Task: estimate the DFT-LDA result for the (110) surface of Mn2CoSn [F-43m] (4.2 Å film).
Answer: density of states within about 0.2 eV of the Fermi level 0.953 states/eV per atom, spin polarisation near the Fermi level -32.44 % and largest spin moment on one atom 3.712 μB

Q: What does r²SCAN give for V5Pd(010) [C2/m] (9.1 Å film)?
A: The density of states within about 0.2 eV of the Fermi level is 1.208 states/eV per atom.

Task: estimate the optB88-vdW result for CaScTaIr2(100) [I-4m2] (8.7 Å film).
Answer: density of states within about 0.2 eV of the Fermi level 0.850 states/eV per atom

Q: What does r²SCAN give for ZrCuGeAs(100) [P4/nmm] (3.7 Å film)?
A: The density of states within about 0.2 eV of the Fermi level is 0.342 states/eV per atom.

Q: What does HSE give for Ti2Ta2Zn [Fmmm]?
A: The density of states within about 0.2 eV of the Fermi level is 0.763 states/eV per atom.

Task: estimate the HSE result for the (11-20) surface of ScAl2Si2 [P-3m1] (10.3 Å film).
Answer: density of states within about 0.2 eV of the Fermi level 0.277 states/eV per atom

Q: What does r2SCAN+SOC give for the (101) surface of Mg5Pt3 [I4/mcm] (7.0 Å film) (remark: doubtful)?
A: The density of states within about 0.2 eV of the Fermi level is 0.352 states/eV per atom.

Task: estimate the TASK result for Ti2TaMn3(101) [P4/mmm] (11.3 Å film) (remark: doubtful).
Answer: density of states within about 0.2 eV of the Fermi level 0.931 states/eV per atom